When cubic copper(II) hexafluorozirconate (#225) is calculated with r²SCAN+D3(BJ), the volume is 16 Å3/atom.

We ran r²SCAN+D3(BJ) on WMoSSe₃ (#6) (uniaxial [010] strain of +1.6%) and found that its volume is 20 Å3/atom.

We ran PET-OMat-S (machine-learned potential) on V7Ir (I4/mmm) and found that its volume is 13 Å3/atom.

When CaIn2SiO6 (Cc) is calculated with PBEsol, the volume is 13 Å3/atom.